Calculations on Co$_{2}$Fe$_{2}$Ca in I4/mmm with r2SCAN yield a net magnetic moment μ of 1.71 μ_B/atom.

With r2SCAN, we obtain for HgCa$_{2}$As$_{2}$ in Cmc2$_{1}$ a net magnetic moment μ of 0.00 μ_B/atom.